Computed values

Bi4Ta2O11 (P-1), point defect Ru_Ta (site 2 of 2), 1 of 4 replaced
functional: DFT (LDA)
total magnetic moment per cell: 3 μ_B
maximum site-projected spin moment: 1.692 μ_B

SrTlSCl (R3m), point defect N_S, 1 of 7 replaced
functional: DFT-PBEsol
total magnetic moment per cell: 1 μ_B

CdIn2S2Se2 (C2), point defect Pb_In (site 1 of 2), 1 of 10 replaced
functional: DFT-PBEsol
total magnetic moment per cell: 0.926 μ_B
maximum site-projected spin moment: 0.146 μ_B

Mg6ZrO8 (Fm-3m), point defect P_O (5-fold site), 1 of 32 replaced
functional: DFT-PBEsol
total magnetic moment per cell: 1 μ_B
maximum site-projected spin moment: 0.477 μ_B